Computed values

SrCO₃ in Imm2, no. 44 by vdW-DF-C09 => electron band mass 0.57 m₀
TiSn3SSe7 in P3m1 by TASK => electron band mass 0.89 m₀
BaAuSi₂P₃ in P2₁/m, no. 11 by GGA-PBEsol => electron band mass 0.42 m₀
Na2SrSnS4 in I-42m by GGA-PBEsol => electron band mass 0.34 m₀
K₂GeClBr₃ in Immm, no. 71 by r²SCAN => electron band mass 0.17 m₀
Rb₆OTe₂ in P-3m1, no. 164 by r²SCAN+D3(BJ)-ATM => electron band mass 0.31 m₀
Mg₂ZrO₄ in C2/m, no. 12 by SCAN+rVV10 => electron band mass 0.76 m₀
AlWN₃ in Ama2, no. 40 by TASK => electron band mass 0.92 m₀
SrMg5P4 in P-3m1 by HLE17 => electron band mass 0.48 m₀
Be₄MgSe₄Te in Imm2, no. 44 by r²SCAN => electron band mass 0.41 m₀
Rb2Ga2Br5Cl in P1 by r²SCAN+D3(BJ)-ATM => electron band mass 0.77 m₀
Sn₂PtSe₃S₃ in P1, no. 1 by rVV10 => electron band mass 0.35 m₀
LiCdCl3 in Pm-3m by LDA => electron band mass 0.24 m₀
Sr₃Bi₂O₄Te₂ in R-3m, no. 166 by mTASK => electron band mass 0.49 m₀
Mg₂HgZnSe₄ in I-42m, no. 121 by GLLB-SC => electron band mass 0.16 m₀
W₃Te₅O in Cm, no. 8 by r²SCAN+rVV10 (remark: doubtful) => electron band mass 0.73 m₀